{"compound": "amorphous HfO2 with 6.7 F atoms/nm²", "system": "surface Hf atom (bonded to 3 O and 3 F, and to O of the adsorbate; 2.7 Å below the adsorbate-free surface's top heavy atom) beside intact adsorbed EtOH, surface coverage 0.84 nm⁻²", "method": "r2SCAN ΔSCF on r2SCAN+rVV10 geometries", "remark": "its lab check passed, but had no case like this; one small patch, and a learned potential made the glass; the surface is metastable, as it has a lower form; its calibration, in a metal, may not carry over; a bond of the surface opens; less sure for a transition metal in a compound", "core-level Hf 4f7/2 binding energy (from the vacuum level of the adsorbate-free surface, calibrated to one measured line) [eV]": 22.56}